{"compound": "hexamethyldisiloxane adsorbed on α-cristobalite SiO2(101) with 4.9 single silanols per nm²", "system": "coverage 0.61 per nm², intact", "method": "r²SCAN+rVV10", "remark": "this method missed its lab check", "adsorption energy (negative if bound) [eV]": -0.86}